cyclo[CH2CH2CH2CH2CHCH] adsorbed on Si-terminated C54-TiSi2(111) by detailed balance with unit sticking on optB88-vdW//rev-vdW-DF2 (remark: the same calculation in rev-vdW-DF2 missed its lab check on binding energies) => log10 of the thermal desorption rate constant k_des in s⁻¹ at 200 °C 9.4, log10 of the thermal desorption rate constant k_des in s⁻¹ at 300 °C 10.8, log10 of the thermal desorption rate constant k_des in s⁻¹ at 400 °C 11.8
Co(iPr-dad)2 adsorbed on Co/Si-terminated CoSi(100), iPr-dad: 1,4-diisopropyl-1,4-diazabutadiene by detailed balance with unit sticking on optB88-vdW//rev-vdW-DF2 (remark: the same calculation in rev-vdW-DF2 missed its lab check on binding energies; an adsorbed state has a lower form, perhaps behind a barrier) => log10 of the thermal desorption rate constant k_des in s⁻¹ at 200 °C -1.3, log10 of the thermal desorption rate constant k_des in s⁻¹ at 300 °C 2.9, log10 of the thermal desorption rate constant k_des in s⁻¹ at 400 °C 5.8